## a-SiO2 (4.1 OH/nm²), etch step (*O)3SiF + CF2(g) → (*O)2SiF-CF2-*O (CF2 inserting into the Si-O back bond), at a site with one Si that starts bonded to F at 1.58, O at 1.60, O at 1.61 and O at 1.63 Å, whose 1.60 Å bond breaks, 1.45 nm² cell
r²SCAN+rVV10 results
remark: one patch of a glass that a learned potential made; one site of one small amorphous model; the reference surface relaxed to a lower form; the surface is metastable, as it has a lower form
Si-C distance at the transition state (a bond that the reaction forms): 1.93 Å
O-C distance at the transition state (a bond that the reaction forms): 1.90 Å
scissile Si–O bond length in the transition structure: 1.75 Å